Calculated properties

formula  symmetry  system  functional  remark  result  experiment
BaAl2Te4  I422  element: Ba  PBEsol, harmonic  -  PBEsol frequency of the lowest zone-center optical mode (imaginary given as negative) 27 cm⁻¹; PBEsol maximum zone-center phonon frequency without the nonanalytic term 343 cm⁻¹; lowest phonon frequency at cell-doubling q-points (PBEsol, negative if imaginary) 33 cm⁻¹; PBEsol minimum phonon frequency ω_min (negative if imaginary, otherwise set to 0) 0 cm⁻¹; upper edge of the PBEsol phonon spectrum 357 cm⁻¹; average phonon frequency (PBEsol) 141 cm⁻¹  -
SbTeCl  P3m1  -  DFT (r2SCAN)  -  density 4.83 g/cm^3; energy relative to competing phases 1 meV atom⁻¹; cohesive energy per atom 2.57 eV atom⁻¹  -
AuAgCs2S2  Pmma  -  r2SCAN+rVV10  -  density 5.46 g/cm^3; energy relative to competing phases 1 meV atom⁻¹; cohesive energy per atom 3.30 eV atom⁻¹  -
VTlO3  Pnma  -  DFT (r2SCAN)  -  density 5.48 g/cm^3; energy relative to competing phases 13 meV atom⁻¹; cohesive energy per atom 5.15 eV atom⁻¹  VTlO3 (Pbcm): density 6.09 g/cm³ (290 K)
Ta2Ni3Si  P63/mmc  -  DFT (r2SCAN)  -  enthalpy of formation -0.51 eV atom⁻¹  -
KYO2  R-3m  -  r2SCAN+rVV10  -  calculated band gap Eg 4.52 eV  -
Mn2HF3  P21  -  r2SCAN+U  -  volume per atom 12.5 Å3/atom  -
Mn2Rb3O4  C2  -  r2SCAN+rVV10  -  magnetic moment per atom 0.00 Bohr magnetons per atom  -
RbCdBr3  P63/mmc  -  hybrid DFT (HSE06)  -  volume per atom 35.2 Å3/atom  -
CaSiN2  Pna21  -  hybrid DFT (HSE06)  -  calculated smallest valence-to-conduction band separation at the same k-point 4.89 eV  CaSiN2 (orthorhombic, Pbca): optical gap 4.16 eV (approximate value, diffuse reflection spectrum)
Al4BaS7  Cmm2  -  DD-RSH-CAM with spin-orbit coupling  -  calculated band gap Eg 4.15 eV  -
CdNiC2N2  Cm  -  r2SCAN+rVV10  -  density 4.40 g/cm^3; energy relative to competing phases 419 meV atom⁻¹; cohesive energy per atom 4.85 eV atom⁻¹; density of states at the Fermi level 0.21 per eV per atom  -
ZrH4Si2O4  P-4m2  -  hybrid DFT (HSE06)  -  calculated smallest valence-to-conduction band separation at the same k-point 6.31 eV  -
ThFeB4  P4/mmm  -  DFT (r2SCAN)  -  enthalpy of formation -0.52 eV atom⁻¹  -
TlSr2N  P63/mmc  -  the RPA on formation and cohesion (on PBEsol's orbitals)  -  cohesive energy in the random-phase approximation 2.97 eV atom⁻¹; RPA-calculated E_form -0.49 eV atom⁻¹  -
Al2Fe3Ag5S10  Pm  -  DFT (r2SCAN)  -  enthalpy of formation -0.60 eV atom⁻¹  -
Co2LiS2  P-4m2  -  DFT (r2SCAN)  the magnetic order is undecided  magnetic moment per atom 0.00 Bohr magnetons per atom  -
Mg4CdS5  C2/m  -  DFT (PBE)  -  enthalpy of formation -1.25 eV atom⁻¹  -
La4B2Cl5  Immm  spin polarisation off  DFT (r2SCAN)  -  bulk modulus B0 33 GPa  -
Te4Se5  P3m1  -  r2SCAN+rVV10  -  magnetic moment per atom 0.00 Bohr magnetons per atom  -
K4IrO4  C2/m  -  DFT (r2SCAN)  -  maximum on-site magnetic moment 1.17 μ_B; μ0M 0.00 T; energy of the lowest non-ferromagnetic order relative to the ferromagnetic state -2 meV per magnetic atom  -
AuI2O6  P21/c  -  DFT (r2SCAN)  -  calculated band gap Eg 0.84 eV  -
MnLi2OS  I212121  -  DFT (r2SCAN)  -  volume per atom 13.3 Å3/atom  -
stannite-type CoCu2SiS4  -  -  DFT (PBE)  -  bulk modulus B0 82 GPa  -